compound	space group	case	theory	remark	result
am-In2O3	-	O atom (bonded to 3 In; 3.08 Å from the defect) (the higher in coupling of 2 such) at an O vacancy holding one H (charge -1; as H on metal; the missing O was bonded to 3 In; nearest metals In at 2.1 Å, In at 2.4 Å, In at 2.5 Å, In at 3.2 Å and In at 3.6 Å)	LAK on r2SCAN geometries	such values missed their lab check; a learned potential made the glass; it may ionize in a larger cell; metals trap two of the electrons, and in HSE06 such forms are almost never as stable as charge +1; includes a lasting rearrangement of the glass	quadrupole coupling C_Q of ¹⁷O 3.64 MHz
bare TiN(100)	-	ordered monolayer of the amine C18H39N (R-NH2 → RNH2*, R = octadecyl), 3.74 molecules per nm², 1 per cell	rev-vdW-DF2	this kind of calculation missed its lab check	monolayer thickness (from the uncoated surface's top atom to the molecules', not counting H) 16.6 Å
tetragonal Cu2CaGe2	#139	-	r2SCAN	not checked against measurements	squared Drude plasma energy (along a) 29.9 eV²; squared Drude plasma energy (along c) 48.0 eV²
one lithium atom on an unsupported hexagonal BN monolayer with a 21.8° tilt boundary of five- and seven-membered rings, with B-B bonds	-	-	rev-vdW-DF2 on r2SCAN+rVV10 geometries	not checked against measurements	barrier to pass through the sheet from where it lands (from above) 2.62 eV; barrier to pass through the sheet from where it lands (from below) 2.35 eV